Computed values

MgCa (Pm-3m, cubic)
functional: PBEsol
logarithmic average phonon frequency ω_log: 14.7 meV
λ × mean-squared phonon energy: 79 meV²

Ti2MoZn (Fm-3m)
functional: PBEsol
logarithmic average phonon frequency ω_log: 19.1 meV
defect-free London length λ_L: 60 nm
intrinsic coherence length ξ_0: 28 nm
superconducting gap variation over the Fermi surface: 27 %
λ × mean-squared phonon energy: 394 meV²

NiAs-type TiSb
functional: PBEsol
logarithmic average phonon frequency ω_log: 13.6 meV
λ × mean-squared phonon energy: 123 meV²

Ru2LiSi (Fm-3m, cubic)
functional: PBEsol
logarithmic average phonon frequency ω_log: 15.5 meV
defect-free London length λ_L: 30 nm
intrinsic coherence length ξ_0: 110 nm
superconducting gap variation over the Fermi surface: 49 %
λ × mean-squared phonon energy: 275 meV²